First-principles data

Cd2 Mg1 Y2 Zn2 (P-1) (P-1-type order, 43% pairs of dissimilar atoms) was studied in DFT (r2SCAN), where its average volume per atom equals 22.1 A^3/atom.

Li2LaSi2 (P4/mmm) was studied in PET-OMAD-S (machine-learned potential), where its average volume per atom equals 19.5 A^3/atom.

Within DFT (r2SCAN), ordered Ga<sub>0.75</sub>In<sub>0.25</sub>As (P3m1) is found to have a ΔE<sub>f</sub> of -0.41 eV/atom.

As1 F1 O1 (P2<sub>1</sub>) (P1 before optimization) was studied in RPA@r²SCAN (remark: doubtful: it includes the strain energy of another functional's geometry), where its energy relative to the P21 phase equals 0.21 meV/atom.

Within hybrid DFT (HSE06), manganese silicon telluride (P-31c) (at 1.5 GPa) (remark: not the ground state) is found to have a total magnetic moment per atom of 1.34 μ_B/atom.

Within DFT (r2SCAN), Sc6AsP4Bi (C2/m) is found to have an electronic density of states near the Fermi level (within about 0.4 eV) of 0.144 states/eV per atom.

Within DFT (r2SCAN), Nb4 Ta3 W2 (P-3m1) is found to have a calculated VBM–CBM gap of 0.00 eV.

Within DFT-PBEsol, PtNi3Ge2 (P3m1) is found to have a unit-cell edge length a of 3.987 angstrom, a lattice constant c of 11.03 angstrom, a density ρ of 11.29 g/cm^3 and a mean nearest-neighbor separation of 2.390 angstrom.

Within SevenNet-0 (machine-learned potential), TiMnInC (P63mc) is found to have an average volume per atom of 13.2 A^3/atom.

La4SbP2Se (P2/m) was studied in MS0, where its average volume per atom equals 29.5 A^3/atom.

Co3 Cr2 Sn2 (R3m) (+2% biaxial strain parallel to (0001)) was studied in DFT-PBEsol, where its average volume per atom equals 14.3 A^3/atom.

Within DFT (r2SCAN), B3 Ru2 (P6<sub>3</sub>/mmc) is found to have a unit-cell edge length a of 2.910 angstrom, a lattice constant c of 12.78 angstrom, a density ρ of 8.317 g/cm^3, a mean nearest-neighbor separation of 2.052 angstrom, a min. Ru–1NN distance of 2.180 angstrom and a longest Ru–X distance (X = first-shell neighbor) of 2.190 angstrom. As measured, it has a = 2.905, c = 12.812 Å (hexagonal) and a density of 8.32 g/cm³ (hexagonal, theoretical density from lattice).

Nb2WMo4 (Fmm2) was studied in v2-sregTM, where its electronic density of states near the Fermi level (within about 0.2 eV) equals 0.553 states/eV per atom.

TaRuCoGa (F-43m) was studied in OFR2, where its total magnetic moment per atom equals 0.25 μ_B/atom.

BeHgZn2Se4 (R3m) was studied in hybrid DFT (HSE06), where its electron effective mass m* equals 0.13 mₑ.

Within DFT (LDA), tantalum diarsenide (C2/m) is found to have an average volume per atom of 17.5 A^3/atom.